Relaxed structures from a DFT study of C substituting for Si at the coincidence interface of tetragonal MoSi2(110) with O-terminated α-quartz SiO2(0001)

They can include metastable forms and reference structures, such as a clean host or a free molecule. Learned potentials proposed many of the starting structures, and made any amorphous part.

A slab (CMo47O84Si128, net moment 1.7 μB), relaxed in r2SCAN with the first 48 atoms held:
260
Lattice="13.5521 0 0 6.7438 11.755 0 0 0 35.76" pbc="T T F"
Si 11.735 5.017 15.068
Si 16.52 6.663 15.313
Si 7.005 3.799 15.428
Si 12.997 10.16 15.391
Si 10.858 0.272 15.528
Si 2.146 1.629 15.549
O 11.549 3.495 15.582
Si 7.978 8.313 15.636
O 16.354 5.294 16.173
O 13.618 8.91 16.209
O 2.365 0.235 16.319
O 11.591 6.006 16.345
O 16.378 7.924 16.29
O 7.434 2.557 16.372
O 6.739 5.064 16.422
O 17.234 10.795 16.534
O 12.468 11.173 16.567
O 11.331 1.356 16.683
O 1.94 2.75 16.739
O 8.478 7.139 16.692
O 7.2 9.367 16.652
Si 11.523 3.014 17.177
Si 16.282 5.297 17.862
Si 13.972 9.064 17.891
Si 16.12 10.508 17.946
Si 11.7 5.409 17.984
Si 7.162 2.565 18.054
Si 7.144 5.148 18.103
Si 9.457 6.569 18.131
Si 7.121 10.484 18.069
Si 11.685 10.558 18.084
Mo 9.457 11.721 18.245
Si 2.705 2.8 18.276
Mo 13.926 4.008 18.313
Mo 7.139 7.89 18.349
Mo 16.287 7.909 18.286
Mo 18.447 11.67 18.331
Mo 7.171 0.005 18.384
Mo 4.936 3.928 18.43
Mo 9.439 3.941 18.351
Si 13.987 6.564 18.393
Mo 11.673 7.933 18.424
Si 9.317 1.348 18.528
Si 4.974 1.372 18.454
Si 4.962 6.47 18.463
Si 9.544 9.224 18.472
Si 18.451 9.164 18.571
Si 13.327 1.708 18.715
O 4.021 2.939 6.503
O 4.987 1.683 6.691
O 5.432 7.737 6.849
O 13.781 0.622 6.864
O 8.92 5.311 6.887
O 11.013 8.505 6.966
O 15.116 11.375 7.111
O 15.076 5.349 7.189
O 7.629 11.168 7.713
Si 4.435 2.478 7.997
O 8.367 6.204 8.112
O 17.597 9.544 8.065
O 11.453 7.615 8.236
O 15.635 4.367 8.336
Si 5.095 8.264 8.331
Si 9.088 4.778 8.404
O 16.237 9.176 8.429
Si 13.547 0.546 8.462
Si 10.581 8.976 8.452
Si 15.378 10.635 8.485
Si 14.604 5.572 8.724
O 5.469 3.342 8.87
O 3.418 1.703 8.967
O 8.164 3.587 8.968
O 9.078 8.89 8.962
O 12.121 0.212 9.079
O 10.518 4.705 9.111
O 6.398 8.836 9.106
O 13.124 5.208 9.182
O 11.347 10.197 9.182
O 4.348 7.209 9.312
O 14.044 10.124 9.267
O 14.308 1.578 9.436
O 16.228 11.61 9.482
O 15.198 6.77 9.617
Si 6.768 3.549 9.797
Si 7.784 8.755 9.907
Si 11.77 5.092 10.047
Si 2.24 1.773 10.06
Si 12.688 10.222 10.106
Si 10.925 0.047 10.151
Si 16.659 7.014 10.31
O 6.63 4.961 10.569
O 7.831 7.365 10.734
O 6.85 2.329 10.849
O 2.297 3.211 10.777
O 11.479 6.483 10.827
O 7.869 10.002 10.945
O 10.854 1.418 10.999
O 12.667 11.584 10.986
O 2.453 0.579 11.141
O 11.972 3.878 11.106
O 3.41 5.647 11.136
O 12.579 8.939 11.088
O 18 10.539 11.128
O 16.551 8.273 11.333
Si 7.287 6.075 11.529
Si 6.498 1.09 11.808
Si 2.72 4.364 11.816
Si 12.04 7.622 11.831
Si 11.323 2.639 11.919
Si 8.5 11.107 11.929
Si 17.297 9.471 12.123
O 8.594 5.431 12.246
O 14.878 4.826 12.499
O 7.881 0.682 12.563
O 6.132 6.5 12.575
O 13.291 7.014 12.645
O 10.001 3.186 12.687
O 3.797 3.755 12.845
O 10.803 8.07 12.796
O 7.25 11.661 12.802
O 5.361 1.56 12.873
O 12.45 2.075 12.943
O 9.649 10.47 12.883
O 16.196 10.28 13.004
O 18.444 8.819 13.08
Si 9.336 4.508 13.334
Si 14.186 5.939 13.437
Si 15.329 11.479 13.646
Si 13.248 0.925 13.744
Si 4.567 2.669 13.742
Si 5.538 7.472 13.715
Si 10.364 9.306 13.743
O 10.549 5.351 14.017
O 15.357 6.734 14.196
O 8.23 4.088 14.431
O 13.206 5.15 14.447
O 11.713 9.812 14.478
O 14.146 10.862 14.54
O 12.171 0.048 14.615
O 9.581 0.608 14.608
O 4.425 6.691 14.582
O 6.829 7.838 14.638
O 14.325 1.653 14.709
O 3.458 1.943 14.671
O 5.637 3.469 14.653
O 9.279 8.84 14.869
Mo 1.565 1.97 20.506
Si 8.339 3.292 20.51
Si 12.81 3.396 20.526
Si 6.069 4.569 20.537
Si 10.57 4.592 20.46
Si 15.075 4.618 20.496
Si 10.584 7.222 20.544
Si 15.122 7.238 20.525
Si 8.28 8.503 20.548
Si 12.827 8.547 20.524
Si 8.316 11.127 20.503
Si 12.836 11.11 20.515
Si 17.316 11.125 20.499
Si 8.3 0.641 20.618
Si 3.796 0.653 20.556
Mo 6.055 1.974 20.627
Mo 10.598 1.961 20.604
Si 3.815 3.317 20.57
Mo 3.804 5.922 20.619
Mo 8.32 5.918 20.555
Mo 12.836 5.934 20.572
Si 6.078 7.208 20.585
Si 17.303 8.514 20.631
Mo 6.063 9.82 20.632
Mo 10.552 9.837 20.641
Mo 15.092 9.821 20.628
Si 12.835 0.567 20.682
Mo 2.672 0.044 22.844
Si 4.952 1.331 22.81
Si 9.478 1.34 22.814
Si 13.991 1.352 22.83
Si 2.662 2.641 22.791
Si 7.2 2.634 22.826
Si 11.701 2.641 22.835
Mo 4.934 3.94 22.831
Mo 9.452 3.939 22.816
Mo 13.966 3.938 22.794
Si 7.204 5.257 22.798
Si 11.707 5.262 22.799
Si 16.223 5.259 22.817
Si 9.425 6.546 22.784
Si 4.919 6.554 22.815
Si 13.949 6.567 22.776
Mo 11.697 7.868 22.834
Si 9.442 9.176 22.822
Si 13.968 9.179 22.808
Si 18.488 9.175 22.849
Si 11.697 10.477 22.845
Si 16.203 10.465 22.821
Mo 7.209 0.027 22.871
Mo 11.727 0.029 22.864
Mo 7.181 7.868 22.857
Mo 16.218 7.867 22.86
Si 7.18 10.462 22.863
Si 15.088 4.616 25.036
Si 3.773 0.664 25.065
Si 8.334 0.682 25.138
Si 12.841 0.689 25.103
Mo 1.565 1.998 25.079
Mo 6.06 1.975 25.085
Mo 10.595 2.001 25.12
Si 3.808 3.294 25.078
Si 8.312 3.298 25.094
Si 12.808 3.292 25.118
Si 6.042 4.593 25.061
Si 10.542 4.58 25.053
Mo 3.788 5.901 25.05
Mo 8.308 5.893 25.074
Mo 12.847 5.903 25.061
Si 6.046 7.199 25.132
Si 10.578 7.22 25.069
Si 15.1 7.228 25.072
Si 8.309 8.486 25.106
Si 12.818 8.504 25.092
Si 17.37 8.515 25.13
Mo 6.039 9.823 25.138
Mo 10.56 9.824 25.091
Mo 15.091 9.821 25.116
Si 8.307 11.13 25.143
Si 12.85 11.113 25.132
Si 17.361 11.136 25.11
Si 5.024 1.007 27.168
Mo 4.884 3.882 27.243
Mo 13.908 4.003 27.229
Si 11.599 5.273 27.199
Mo 11.707 7.828 27.244
Mo 2.655 0.027 27.341
Mo 7.247 0.018 27.332
Mo 11.785 0.072 27.329
Si 13.943 1.526 27.255
Si 7.159 2.624 27.347
Mo 9.444 3.983 27.28
Si 7.074 5.191 27.316
Si 16.242 5.323 27.311
Si 9.464 6.606 27.332
Mo 7.141 7.781 27.296
Mo 16.252 7.923 27.287
Si 16.27 10.63 27.313
Si 9.533 1.416 27.427
Si 2.542 2.829 27.382
Si 4.876 6.474 27.43
Si 13.929 6.55 27.371
Si 9.479 9.15 27.356
Si 13.931 9.181 27.362
Si 7.218 10.264 27.376
Si 11.648 10.353 27.424
Mo 18.427 9.14 27.654
Mo 11.714 2.751 27.901
C 3.947 2.038 28.268
Si 0.343 0.107 29.098
Si 12.839 5.24 29.223
Si 8.319 5.809 29.177
Si 15.445 9.493 29.232
Si 5.536 2.185 29.317

A slab (Mo47O84Si129, net moment 1.7 μB), relaxed in r2SCAN with the first 48 atoms held:
260
Lattice="13.5521 0 0 6.7438 11.755 0 0 0 35.76" pbc="T T F"
Si 11.735 5.017 15.068
Si 16.52 6.663 15.313
Si 7.005 3.799 15.428
Si 12.997 10.16 15.391
Si 10.858 0.272 15.528
Si 2.146 1.629 15.549
O 11.549 3.495 15.582
Si 7.978 8.313 15.636
O 16.354 5.294 16.173
O 13.618 8.91 16.209
O 2.365 0.235 16.319
O 11.591 6.006 16.345
O 16.378 7.924 16.29
O 7.434 2.557 16.372
O 6.739 5.064 16.422
O 17.234 10.795 16.534
O 12.468 11.173 16.567
O 11.331 1.356 16.683
O 1.94 2.75 16.739
O 8.478 7.139 16.692
O 7.2 9.367 16.652
Si 11.523 3.014 17.177
Si 16.282 5.297 17.862
Si 13.972 9.064 17.891
Si 16.12 10.508 17.946
Si 11.7 5.409 17.984
Si 7.162 2.565 18.054
Si 7.144 5.148 18.103
Si 9.457 6.569 18.131
Si 7.121 10.484 18.069
Si 11.685 10.558 18.084
Mo 9.457 11.721 18.245
Si 2.705 2.8 18.276
Mo 13.926 4.008 18.313
Mo 7.139 7.89 18.349
Mo 16.287 7.909 18.286
Mo 18.447 11.67 18.331
Mo 7.171 0.005 18.384
Mo 4.936 3.928 18.43
Mo 9.439 3.941 18.351
Si 13.987 6.564 18.393
Mo 11.673 7.933 18.424
Si 9.317 1.348 18.528
Si 4.974 1.372 18.454
Si 4.962 6.47 18.463
Si 9.544 9.224 18.472
Si 18.451 9.164 18.571
Si 13.327 1.708 18.715
O 4.021 2.936 6.502
O 4.988 1.681 6.692
O 5.43 7.739 6.849
O 13.775 0.623 6.862
O 8.92 5.31 6.886
O 11.011 8.504 6.966
O 15.118 11.376 7.109
O 15.072 5.353 7.186
O 7.624 11.168 7.709
Si 4.434 2.476 7.996
O 8.365 6.203 8.112
O 17.594 9.543 8.066
O 11.449 7.614 8.238
O 15.632 4.368 8.331
Si 5.093 8.263 8.332
Si 9.085 4.776 8.403
O 16.234 9.175 8.43
Si 13.544 0.546 8.46
Si 10.577 8.975 8.453
Si 15.376 10.636 8.485
Si 14.6 5.572 8.722
O 5.466 3.341 8.871
O 3.415 1.7 8.965
O 8.16 3.584 8.966
O 9.073 8.891 8.959
O 12.118 0.211 9.079
O 10.514 4.703 9.112
O 6.394 8.835 9.109
O 13.12 5.207 9.18
O 11.343 10.195 9.184
O 4.345 7.207 9.311
O 14.04 10.126 9.263
O 14.307 1.576 9.435
O 16.225 11.609 9.484
O 15.196 6.768 9.618
Si 6.766 3.546 9.797
Si 7.781 8.753 9.907
Si 11.768 5.09 10.046
Si 2.238 1.771 10.059
Si 12.686 10.22 10.106
Si 10.923 0.046 10.151
Si 16.657 7.013 10.31
O 6.63 4.958 10.57
O 7.83 7.362 10.732
O 6.848 2.325 10.847
O 2.297 3.21 10.775
O 11.477 6.481 10.826
O 7.868 10 10.946
O 10.852 1.418 10.999
O 12.666 11.58 10.989
O 2.45 0.578 11.14
O 11.971 3.876 11.105
O 3.409 5.646 11.137
O 12.58 8.935 11.085
O 17.998 10.538 11.129
O 16.55 8.272 11.332
Si 7.287 6.072 11.529
Si 6.499 1.087 11.808
Si 2.721 4.361 11.815
Si 12.041 7.619 11.83
Si 11.324 2.637 11.919
Si 8.5 11.105 11.929
Si 17.297 9.47 12.122
O 8.595 5.428 12.244
O 14.881 4.82 12.503
O 7.883 0.68 12.561
O 6.134 6.498 12.577
O 13.294 7.01 12.64
O 10.003 3.184 12.689
O 3.801 3.751 12.841
O 10.806 8.068 12.797
O 7.253 11.658 12.806
O 5.364 1.557 12.877
O 12.453 2.072 12.94
O 9.652 10.467 12.88
O 16.197 10.277 13.006
O 18.444 8.817 13.078
Si 9.337 4.507 13.334
Si 14.187 5.936 13.437
Si 15.329 11.478 13.645
Si 13.249 0.924 13.745
Si 4.569 2.668 13.743
Si 5.539 7.471 13.714
Si 10.366 9.304 13.742
O 10.548 5.351 14.018
O 15.357 6.734 14.196
O 8.23 4.088 14.431
O 13.205 5.15 14.447
O 11.713 9.812 14.478
O 14.146 10.862 14.54
O 12.171 0.048 14.615
O 9.581 0.607 14.607
O 4.424 6.691 14.581
O 6.829 7.838 14.638
O 14.325 1.654 14.71
O 3.458 1.943 14.671
O 5.636 3.469 14.653
O 9.278 8.84 14.868
Mo 1.567 1.971 20.506
Si 8.338 3.291 20.511
Si 12.812 3.397 20.528
Si 6.067 4.567 20.541
Si 10.571 4.593 20.459
Si 15.078 4.619 20.499
Si 10.585 7.222 20.543
Si 15.123 7.238 20.526
Si 8.279 8.502 20.546
Si 12.829 8.549 20.522
Si 8.316 11.127 20.502
Si 12.838 11.111 20.516
Si 17.314 11.125 20.497
Si 8.298 0.642 20.62
Si 3.797 0.654 20.557
Mo 6.055 1.974 20.629
Mo 10.598 1.962 20.604
Si 3.816 3.317 20.573
Mo 3.803 5.923 20.621
Mo 8.318 5.918 20.553
Mo 12.839 5.935 20.571
Si 6.076 7.206 20.585
Si 17.302 8.513 20.631
Mo 6.062 9.819 20.63
Mo 10.553 9.837 20.639
Mo 15.094 9.821 20.628
Si 12.835 0.566 20.679
Mo 2.672 0.043 22.838
Si 4.952 1.333 22.813
Si 9.479 1.341 22.816
Si 13.991 1.352 22.819
Si 2.667 2.641 22.797
Si 7.191 2.63 22.836
Si 11.706 2.645 22.832
Mo 4.932 3.941 22.84
Mo 9.456 3.943 22.811
Mo 13.97 3.942 22.796
Si 7.201 5.254 22.797
Si 11.714 5.265 22.8
Si 16.226 5.257 22.83
Si 4.916 6.549 22.818
Si 9.427 6.547 22.775
Si 13.953 6.568 22.776
Mo 11.7 7.868 22.829
Si 9.44 9.175 22.814
Si 13.968 9.184 22.81
Si 18.486 9.174 22.847
Si 11.7 10.48 22.846
Si 16.201 10.468 22.821
Mo 7.209 0.029 22.874
Mo 11.724 0.028 22.859
Mo 7.178 7.864 22.854
Mo 16.22 7.865 22.866
Si 7.176 10.459 22.855
Si 10.564 4.59 25.047
Si 3.79 0.652 25.073
Si 8.333 0.691 25.145
Si 12.832 0.682 25.088
Mo 1.562 1.987 25.062
Mo 6.058 1.978 25.109
Mo 10.601 2.009 25.108
Si 3.817 3.287 25.136
Si 8.336 3.306 25.064
Si 12.819 3.298 25.129
Si 6.039 4.567 25.078
Si 15.102 4.607 25.053
Mo 3.791 5.887 25.08
Mo 8.314 5.892 25.064
Mo 12.857 5.906 25.061
Si 6.045 7.195 25.127
Si 10.586 7.224 25.056
Si 15.092 7.235 25.073
Si 8.305 8.483 25.102
Si 12.819 8.517 25.089
Si 17.371 8.525 25.128
Mo 6.032 9.812 25.129
Mo 10.555 9.822 25.073
Mo 15.087 9.837 25.118
Si 8.293 11.116 25.109
Si 17.36 11.139 25.113
Si 12.836 11.141 25.157
Si 13.886 1.523 27.192
Si 11.655 5.284 27.199
Mo 11.703 7.854 27.228
Mo 11.783 0.058 27.326
Si 4.884 1.174 27.32
Si 2.666 2.457 27.349
Si 7.264 2.656 27.269
Mo 9.47 4.005 27.267
Mo 13.988 3.998 27.251
Si 7.111 5.19 27.258
Si 16.202 5.457 27.331
Si 9.48 6.607 27.299
Mo 7.148 7.748 27.291
Mo 16.237 7.983 27.273
Si 9.479 9.124 27.35
Si 16.235 10.673 27.319
Mo 9.332 11.716 27.29
Mo 7.216 0.075 27.354
Si 9.596 1.441 27.436
Mo 4.923 3.856 27.375
Si 4.888 6.523 27.411
Si 13.899 6.573 27.441
Si 13.911 9.244 27.372
Si 7.182 10.219 27.377
Si 11.608 10.411 27.375
Mo 18.403 9.16 27.701
Mo 11.76 2.828 27.987
Si 0.432 0.115 29.037
Si 2.652 3.963 29.071
Si 8.354 5.754 29.148
Si 6.002 2.095 29.151
Si 15.476 9.461 29.241
Si 12.828 5.087 29.274

A slab (CMo47O84Si128, net moment 1.7 μB), relaxed in r2SCAN with the first 48 atoms held:
260
Lattice="13.5521 0 0 6.7438 11.755 0 0 0 35.76" pbc="T T F"
Si 11.735 5.017 15.068
Si 16.52 6.663 15.313
Si 7.005 3.799 15.428
Si 12.997 10.16 15.391
Si 10.858 0.272 15.528
Si 2.146 1.629 15.549
O 11.549 3.495 15.582
Si 7.978 8.313 15.636
O 16.354 5.294 16.173
O 13.618 8.91 16.209
O 2.365 0.235 16.319
O 11.591 6.006 16.345
O 16.378 7.924 16.29
O 7.434 2.557 16.372
O 6.739 5.064 16.422
O 17.234 10.795 16.534
O 12.468 11.173 16.567
O 11.331 1.356 16.683
O 1.94 2.75 16.739
O 8.478 7.139 16.692
O 7.2 9.367 16.652
Si 11.523 3.014 17.177
Si 16.282 5.297 17.862
Si 13.972 9.064 17.891
Si 16.12 10.508 17.946
Si 11.7 5.409 17.984
Si 7.162 2.565 18.054
Si 7.144 5.148 18.103
Si 9.457 6.569 18.131
Si 7.121 10.484 18.069
Si 11.685 10.558 18.084
Mo 9.457 11.721 18.245
Si 2.705 2.8 18.276
Mo 13.926 4.008 18.313
Mo 7.139 7.89 18.349
Mo 16.287 7.909 18.286
Mo 18.447 11.67 18.331
Mo 7.171 0.005 18.384
Mo 4.936 3.928 18.43
Mo 9.439 3.941 18.351
Si 13.987 6.564 18.393
Mo 11.673 7.933 18.424
Si 9.317 1.348 18.528
Si 4.974 1.372 18.454
Si 4.962 6.47 18.463
Si 9.544 9.224 18.472
Si 18.451 9.164 18.571
Si 13.327 1.708 18.715
O 4.022 2.937 6.503
O 4.987 1.681 6.692
O 13.779 0.625 6.863
O 8.921 5.309 6.887
O 5.439 7.728 6.851
O 11.012 8.505 6.966
O 15.12 11.374 7.111
O 15.074 5.352 7.187
O 7.628 11.169 7.71
Si 4.434 2.477 7.997
O 8.368 6.203 8.112
O 17.593 9.535 8.053
O 11.451 7.615 8.237
O 15.634 4.368 8.333
Si 5.095 8.26 8.329
Si 9.087 4.776 8.404
O 16.236 9.172 8.429
Si 13.546 0.545 8.461
Si 10.579 8.976 8.453
Si 15.379 10.633 8.485
Si 14.602 5.572 8.723
O 5.467 3.341 8.871
O 3.416 1.701 8.966
O 8.162 3.585 8.966
O 9.076 8.891 8.96
O 12.12 0.209 9.078
O 10.517 4.703 9.112
O 6.395 8.837 9.106
O 13.123 5.207 9.181
O 11.345 10.196 9.184
O 4.347 7.208 9.312
O 14.043 10.124 9.265
O 14.307 1.576 9.437
O 16.229 11.607 9.483
O 15.197 6.769 9.617
Si 6.768 3.548 9.797
Si 7.782 8.755 9.906
Si 11.77 5.091 10.047
Si 2.239 1.772 10.06
Si 12.688 10.221 10.106
Si 10.926 0.046 10.152
Si 16.658 7.014 10.31
O 6.631 4.961 10.568
O 7.83 7.365 10.734
O 6.849 2.329 10.849
O 2.296 3.212 10.775
O 11.478 6.483 10.826
O 7.868 10.003 10.944
O 10.855 1.418 10.998
O 12.668 11.583 10.986
O 2.452 0.58 11.142
O 11.972 3.878 11.107
O 3.409 5.648 11.138
O 12.58 8.938 11.088
O 18.001 10.539 11.129
O 16.551 8.274 11.331
Si 7.288 6.074 11.529
Si 6.499 1.088 11.808
Si 2.721 4.363 11.815
Si 12.041 7.62 11.831
Si 11.324 2.639 11.919
Si 8.5 11.106 11.929
Si 17.298 9.47 12.123
O 8.595 5.429 12.244
O 14.881 4.822 12.503
O 7.883 0.681 12.562
O 6.133 6.498 12.577
O 13.293 7.011 12.642
O 10.002 3.185 12.688
O 3.8 3.752 12.841
O 10.805 8.069 12.797
O 7.251 11.659 12.805
O 5.363 1.557 12.876
O 12.452 2.073 12.942
O 9.65 10.467 12.881
O 16.198 10.279 13.006
O 18.444 8.817 13.079
Si 9.337 4.507 13.334
Si 14.187 5.937 13.438
Si 15.329 11.478 13.646
Si 13.248 0.925 13.745
Si 4.569 2.668 13.742
Si 5.539 7.471 13.715
Si 10.365 9.305 13.742
O 10.549 5.351 14.017
O 15.357 6.735 14.197
O 8.23 4.089 14.43
O 13.206 5.15 14.447
O 11.713 9.812 14.478
O 14.146 10.862 14.539
O 12.171 0.048 14.615
O 9.581 0.607 14.608
O 4.424 6.691 14.582
O 6.829 7.838 14.638
O 14.325 1.654 14.71
O 3.458 1.943 14.671
O 5.636 3.469 14.653
O 9.279 8.84 14.869
Mo 1.567 1.972 20.503
Si 8.341 3.291 20.509
Si 12.815 3.396 20.529
Si 6.068 4.569 20.537
Si 10.575 4.595 20.455
Si 15.079 4.62 20.502
Si 10.585 7.223 20.544
Si 15.123 7.237 20.532
Si 8.279 8.503 20.547
Si 12.83 8.549 20.523
Si 8.315 11.127 20.504
Si 12.838 11.109 20.515
Si 17.316 11.124 20.502
Si 8.301 0.639 20.617
Si 3.796 0.653 20.555
Mo 6.056 1.975 20.623
Mo 10.602 1.96 20.597
Si 3.817 3.317 20.573
Mo 3.804 5.924 20.622
Mo 8.318 5.92 20.551
Mo 12.84 5.936 20.57
Si 6.075 7.207 20.587
Si 17.303 8.511 20.637
Mo 6.062 9.816 20.631
Mo 10.553 9.837 20.636
Mo 15.095 9.818 20.627
Si 12.838 0.565 20.681
Mo 2.669 0.043 22.832
Si 4.951 1.329 22.804
Si 9.482 1.34 22.811
Si 13.988 1.351 22.829
Si 2.665 2.64 22.794
Si 7.193 2.629 22.818
Si 11.712 2.646 22.828
Mo 4.936 3.94 22.835
Mo 9.46 3.947 22.797
Mo 13.974 3.94 22.797
Si 7.204 5.256 22.796
Si 11.717 5.265 22.796
Si 16.231 5.256 22.832
Si 4.918 6.545 22.826
Si 9.429 6.547 22.781
Si 13.952 6.566 22.79
Mo 11.697 7.875 22.828
Si 9.437 9.179 22.811
Si 13.97 9.181 22.81
Si 11.7 10.482 22.841
Si 16.199 10.463 22.829
Mo 7.21 0.024 22.862
Mo 11.727 0.021 22.856
Mo 7.177 7.865 22.854
Mo 16.218 7.861 22.877
Si 18.482 9.17 22.859
Si 7.172 10.463 22.863
Si 8.343 3.302 25.008
Mo 12.846 5.92 25.048
Si 3.778 0.663 25.063
Si 8.333 0.679 25.12
Si 12.834 0.696 25.104
Mo 1.55 1.998 25.062
Mo 6.063 1.968 25.083
Mo 10.601 1.993 25.072
Si 3.829 3.271 25.102
Si 6.061 4.568 25.084
Si 10.595 4.606 25.056
Si 15.097 4.604 25.06
Mo 3.815 5.871 25.085
Mo 8.328 5.894 25.064
Si 6.052 7.192 25.135
Si 10.581 7.228 25.054
Si 15.102 7.215 25.088
Si 8.302 8.491 25.095
Si 12.815 8.53 25.083
Mo 6.027 9.807 25.142
Mo 10.548 9.842 25.069
Mo 15.084 9.824 25.131
Si 8.284 11.134 25.12
Si 17.361 11.126 25.105
Si 12.812 3.305 25.158
Si 17.364 8.504 25.175
Si 12.832 11.141 25.151
Si 7.32 2.634 27.208
Mo 9.482 3.963 27.216
Mo 11.654 7.904 27.216
Mo 2.56 0.03 27.299
Mo 11.772 0.063 27.311
Si 4.856 1.211 27.281
Si 13.901 1.624 27.253
Si 2.648 2.607 27.348
Mo 5.022 3.824 27.33
Mo 14.034 4.107 27.271
Si 7.182 5.195 27.322
Si 9.491 6.602 27.319
Mo 7.158 7.789 27.291
Mo 16.209 7.819 27.321
Si 9.436 9.183 27.316
Si 16.236 10.626 27.322
Mo 7.216 0.084 27.351
Si 9.583 1.385 27.358
Si 2.924 5.08 27.379
Si 11.727 5.303 27.362
Si 13.745 6.722 27.356
Si 13.931 9.261 27.431
Si 7.151 10.248 27.402
Si 11.585 10.451 27.377
Si 4.954 6.475 27.46
Mo 18.363 9.124 27.723
Mo 11.668 2.774 27.988
C 15.062 5.843 28.166
Si 0.413 0.136 29.051
Si 6.059 2.066 29.082
Si 8.494 5.614 29.253
Si 15.61 9.422 29.275
Si 10.426 4.165 29.56
